DFT results

Calculations on the reaction O-H* + Ru(tmm)(CO)3 → O-Ru(CO)3(tmm·H)* (Ru(tmm)(CO)3 = tricarbonyl(trimethylenemethane)ruthenium) at a full inhibitor layer of aniline (bound by aniline → C6H6N* + H*; 1.4 per nm²), less one molecule per cell, on dried a-SiO₂ with strained, exposed Si sites and 1.4 free OH/nm² (1.45 nm² cell, gas at 10 Pa) with transition-state theory on HSE06-D3(BJ)//r2SCAN+rVV10 (remark: not checked against measurements; one patch of a glass that a learned potential made; the slab has a lower form; with estimated vibrations) yield a Arrhenius activation energy of the reaction from the adsorbed state (250 °C) of 1.09 eV, a log10 of the rate constant of the reaction from the adsorbed state in s⁻¹ (250 °C) of 2.0, a log10 of the reverse rate constant in s⁻¹ (250 °C) of 0.7 and a log10 of the forward rate per site in s⁻¹, ignoring the reverse reaction (250 °C) of -5.5.

With transition-state theory on optB88-vdW//r2SCAN+rVV10, we obtain for the reaction RuO4 → RuO3* + O* at a full inhibitor layer of butylphosphonic acid (bound by BuPO3H2 → PC4H10O3* + ½ H2; 5.7 per nm²), less one molecule per cell, on clean (0001) surface of ruthenium (1.57 nm² cell, gas at 10 Pa) (remark: not checked against measurements; from a constrained structure, not a true saddle; other bonds change too; the adsorbed precursor is ionized, so this holds only at about one per cell; the rate leaves out the wait in a deeper state, so may be far too fast; the reference layer relaxed to a lower form; the top may be a constrained point on the way into the layer; with estimated vibrations) a Arrhenius activation energy of the reaction from the adsorbed state (250 °C) of 0.13 eV and a log10 of the rate constant of the reaction from the adsorbed state in s⁻¹ (250 °C) of 10.4.